{"formula": "TaSi3C4", "sg": "Cm, no. 8", "case": "neutral C-site vacancy (site 3 of 4), 24-atom cell, from the pure elements", "xc": "DFT (r2SCAN)", "defect formation energy [eV]": -1.10}
{"formula": "Cd6Te5S", "sg": "P31m, no. 157", "xc": "DFT (PBEsol)", "hole effective mass mh* harmonically averaged over directions [m0]": 0.175, "GH [GPa]": 14.03, "E_VRH [GPa]": 38.06, "highest Γ-point phonon frequency of the simulation cell [cm⁻¹]": 260.6, "enthalpy of mixing ΔH_mix from the P63mc end members CdS and CdTe [meV atom⁻¹]": 10.74, "polycrystalline Poisson's ratio ν (Hill average)": 0.356}
{"formula": "Sr2ZrRuO6", "sg": "I4/m, no. 87", "xc": "LAK", "density of states within about 0.4 eV of the Fermi energy [states/eV per atom]": 0.236, "spin polarisation near the Fermi level [%]": -99.90, "largest local spin magnetic moment μ_spin [Bohr magnetons]": 1.512}
{"formula": "rutile germania", "case": "(1 1 0) facet, 15.6 Å film", "xc": "hybrid DFT (HSE06)", "ionization energy [eV]": 9.02}
{"formula": "GaAl3N2As2", "sg": "R3m, no. 160", "case": "Si incorporated on the N sublattice (next to 3 Al and 1 Ga), 1 in 8", "xc": "DFT (PBEsol)", "remark": "doubtful", "energy of substitution [eV]": 1.86}
{"formula": "CoWP", "sg": "Pnma, no. 62", "xc": "DFT (PBE)", "formation energy per atom [eV per atom]": -0.45}
{"formula": "TaNbAl6", "sg": "Cmmm, no. 65", "case": "neutral Nb on the Ta site, 32-atom cell, from the pure elements", "xc": "DFT (PBEsol)", "defect formation energy [eV]": -0.43}
{"formula": "NaLiSb2Se4", "sg": "Cm, no. 8", "case": "(0 1 0) facet, 11.5 Å film", "xc": "PET-OMat-S (machine-learned potential)", "γ_surf [J/m2]": 0.08}
{"formula": "cadmium stannate", "sg": "Pbam, no. 55", "case": "(0 1 0) facet, 14.9 Å film", "xc": "HSE06@PBE", "CBM depth below vacuum [eV]": 5.22}
{"formula": "Zr5Al2C3", "sg": "R-3m, no. 166", "case": "Ta incorporated on the Zr sublattice (site 1 of 3), 20% Ta", "xc": "SCAN", "density of states within about 0.4 eV of the Fermi energy [states/eV per atom]": 0.311}
{"formula": "Na3Pb2", "sg": "C2/m", "xc": "DFT-LDA", "remark": "without LO-TO splitting", "top zone-centre optical mode [cm⁻¹]": 166}
{"formula": "IrGe", "sg": "Pnma", "xc": "WC", "density of states within about 0.2 eV of the Fermi energy [states/eV per atom]": 0.536}
{"formula": "TiSiC2", "sg": "P3m1", "xc": "WC", "remark": "doubtful: it includes the strain energy of another functional's geometry", "formation energy per atom [eV per atom]": -0.16}
{"formula": "Mg2SnS3", "sg": "Immm, no. 71", "case": "(0 1 0) facet, 11.0 Å film", "xc": "optB86b-vdW", "remark": "doubtful: it includes the strain energy of another functional's geometry", "γ_surf [J/m2]": 0.33}
{"formula": "Sb4Se3S3", "sg": "C2/m, no. 12", "xc": "PBE+D3(BJ)", "formation energy per atom [eV per atom]": -0.30}
{"formula": "sodium lanthanum sulfide", "sg": "I41/amd, no. 141", "case": "(1 1 0) facet, 6.1 Å film", "xc": "DFT (PBE)", "theoretical lowest direct bandgap [eV]": 1.817}
{"formula": "Al5BP6", "sg": "P31m, no. 157", "xc": "PBE0", "theoretical Eg [eV]": 2.79}
{"formula": "InAl3N4", "sg": "P3m1, no. 156", "case": "C incorporated on the N sublattice (site 3 of 8), 4.17% C", "xc": "DFT (PBEsol)", "remark": "doubtful", "cell spin magnetic moment [Bohr magnetons]": 0.181, "largest local spin magnetic moment μ_spin [Bohr magnetons]": 0.049}
{"formula": "Ti8C5", "sg": "R-3m, no. 166", "case": "Sc incorporated on the Ti sublattice (3-fold site), 1 in 16", "xc": "DFT-LDA", "remark": "doubtful: the average over energy may be far from the value at the Fermi level itself, and can even change the other way", "density of states within about 0.4 eV of the Fermi energy [states/eV per atom]": 0.543}
{"formula": "B3 aluminum arsenide", "case": "(1 1 0) facet, 6.0 Å film", "xc": "DFT (PBEsol)", "ionization energy [eV]": 5.39, "experimental value": "AlAs (F-43m): ionisation energy = 6 eV"}
{"formula": "carbon", "sg": "Fd-3m, no. 227", "case": "(1 1 1) facet, 12.3 Å film, hydrogen-capped", "xc": "hybrid DFT (HSE06)", "ionization energy [eV]": 4.15}
{"formula": "GaBPAs", "sg": "R3m, no. 160", "case": "Ge incorporated on the As sublattice, 1 in 7", "xc": "DFT (r2SCAN)", "density of states within about 0.4 eV of the Fermi energy [states/eV per atom]": 0.108}
{"formula": "P4Te3", "sg": "R-3m, no. 166", "case": "neutral P on the Te site (site 2 of 2), 28-atom cell, Te-rich", "xc": "PBE+D3(BJ)", "defect formation energy [eV]": -0.44}
{"formula": "GeSi2C2Sn", "sg": "P3m1, no. 156", "xc": "PET-OMat-S (machine-learned potential)", "cell volume per atom [Å³/atom]": 15.8}